Simulation summary

an ordinary Si-Si bond in the interfacial region of SiO<sub>2</sub> on relaxed Si<sub>0.25</sub>Ge<sub>0.75</sub>(001) (0.7 Å into the Si0.25Ge0.75 from interface 2) was studied in HSE06 (remark: one site in one model; shallow levels aren't counted), where its stable charge across the gap of Si0.25Ge0.75 equals 0.00 e.